{"compound": "TiCoPt", "space_group": "Cmcm", "method": "r²SCAN", "K0 [GPa]": 190}
{"compound": "Ir6Ba7O19", "space_group": "#12", "method": "r²SCAN", "magnetic moment per atom [Bohr magnetons per atom]": 0.0}
{"compound": "In2SbP", "space_group": "#115", "method": "r2SCAN+rVV10", "atomic volume [A^3/atom]": 30}
{"compound": "Ba3Ti2O7", "space_group": "Fmm2", "method": "r²SCAN", "atomic volume [A^3/atom]": 14}